DFT results

amorphous mixed oxide of indium, gallium and zinc in the atomic proportions 2:1:3, O atom (bonded to 3 In and 1 Zn at 2.17 to 2.27 Å), defect-free, melt-quenched sample 4 / DFT (r2SCAN) (remark: such values missed their lab check; a learned potential made the glass) / quadrupole coupling C_Q of ¹⁷O: -1.97 MHz / field-gradient asymmetry η: 0.43
In-Ga-O in the amorphous phase (In:Ga at. ratio 2:1), O atom (bonded to 2 In and 1 Ga; 2.40 Å from the defect) at interstitial H (charge -1; as a hydroxyl; nearest metals In at 2.6 Å, In at 2.6 Å, Ga at 2.8 Å, Ga at 2.9 Å and In at 2.9 Å) / DFT (r2SCAN) (remark: such values missed their lab check; a learned potential made the glass; it may ionize in a larger cell; metals trap two of the electrons, and in HSE06 such forms are almost never as stable as charge +1; includes a lasting rearrangement of the glass) / quadrupole coupling C_Q of ¹⁷O: 3.37 MHz / field-gradient asymmetry η: 0.76
In-Ga-O in the amorphous phase (In:Ga at. ratio 1:2), O atom (bonded to 3 Ga at 1.88 to 1.99 Å), defect-free, melt-quenched sample 3 / DFT (r2SCAN) (remark: such values missed their lab check; a learned potential made the glass) / quadrupole coupling C_Q of ¹⁷O: 5.46 MHz / field-gradient asymmetry η: 0.58
amorphous mixed oxide of indium, gallium and zinc in the atomic proportions 1:2:1, O atom (bonded to 3 Ga; 3.77 Å from the defect) at an O vacancy with two H 2.2 and 4.7 Å away (charge +2; as one H on metal and a hydroxyl; the missing O was bonded to 2 In, 1 Ga and 1 Zn; the metals nearest to the vacant site are Zn at 2.0 Å, Ga at 2.1 Å, In at 2.5 Å, In at 2.9 Å and Ga at 3.2 Å) / HSE06 on r²SCAN geometries (remark: such values missed their lab check; a learned potential made the glass) / quadrupole coupling C_Q of ¹⁷O: 5.25 MHz